Calculated properties

* amorphous MoO<sub>3</sub> surface bearing 4.1 OH groups per square nanometer, a model of the native oxide on Mo metal, MoO2Cl2 adsorbed on a full inhibitor layer of butanethiol (bound by BuSH + OH* → C4H9S* + H2O; 4.1 per nm²), less one molecule per cell,, surface cell area 1.46 nm²: rev-vdW-DF2//r²SCAN+rVV10 (remark: not checked against measurements; one patch of a glass that a learned potential made) adsorption energy for molecular (undissociated) adsorption, negative if favorable -0.82 eV
* H_i near the a-HfO<sub>2</sub>/a-Al<sub>2</sub>O<sub>3</sub> interface, 0.3 Å inside a-Al<sub>2</sub>O<sub>3</sub> from interface 2, coordinated by 1 O (q = +1) or 2 Hf (q = -1): HISS (remark: one site in one model; not converged with the cell's size; its depth differs with its charge; the same calculation in HSE06 missed its lab check) spacing of the (q/q−1) and (q+1/q) charge transition levels, U_eff = ε(q/q−1) − ε(q+1/q), at q = 0 -4.12 eV